Calculated properties

compound & symmetry & method & V/N [Å^3/atom] \\
\hline
SnGeSeTe & Pm & LDA & 25.6 \\